Calculated properties

crystal  space group  case  method  remark  electron band mass [m₀]  experiment
ordered Ba0.5Ca0.5Mo0.5W0.5O4  I-4  -  DFT-r2SCAN  -  2.48  -
Li2PbSb2O7  I4/mmm  -  DFT-PBEsol  -  0.38  -
Li8GeO6  R-3  -  DFT-PBEsol  -  0.65  -
NaCl-type strontium sulfide  -  external pressure of 1.5 GPa  DFT (LDA)  -  0.40  -
BaTi2SnO6  P4/mmm  -  DFT-PBEsol  doubtful  0.61  -
alpha-MoO3  Pnma  -  DFT (LDA)  -  0.70  -
ordered Sc0.5Al0.5N  P-6m2  -  DFT (LDA)  -  0.51  -
YInGa2N4  Cm  -  WC  -  0.10  -
ordered In0.5Ga0.25Al0.25N  P3m1  +2.4% [0001] uniaxial strain  DFT-PBE  doubtful: the gap is so narrow that the bands may be inverted  0.07  -
MgAl2HfO6  P4/mmm  -  DFT-PBEsol  -  0.35  -
alpha-Si3N4  P31c  +0.75% biaxial strain in the (0001) plane  DFT-PBE  -  0.72  Si3N4 (amorphous): electron mass 0.5 m_e (film, approximate value)
AgScF4  R-3m  -  DFT-PBE  -  0.65  -
Ba3Si6N2O12  P-3  +1% [1-100] uniaxial strain  DFT-r2SCAN  -  0.51  -
ordered KTa0.5Nb0.5O3  R3m  +1.5% (0001) biaxial strain  DFT-r2SCAN  -  0.81  -
Na4Mg2SeS3  P1  -  LAK  -  0.31  -
ordered Ge0.5Si0.5O2  C2  -0.75% (001) biaxial strain  DFT (LDA)  -  0.61  -
Cs4ZnCl6  Im-3m  -  DFT-PBE  -  0.52  -
kesterite MgCu2SnS4  -  +1.5% [001] uniaxial strain  optB88-vdW  -  0.10  -
HfTiO4  Cm  -  DFT-PBE  doubtful  8.00  -
Sn3Ge3N8  R-3m  -  GLLB-SC  -  0.14  -
calcium fluoride  Fm-3m  -1% (111) biaxial strain  DFT-r2SCAN  -  0.56  -
Ge3Si3N8  C2  -  PBE+D3(BJ)  -  0.39  -
ZrSiC2  P3m1  -  DFT-r2SCAN  doubtful  0.76  -
Sr3Hf2ZrO9  P-3m1  -  DFT-PBE  -  0.48  -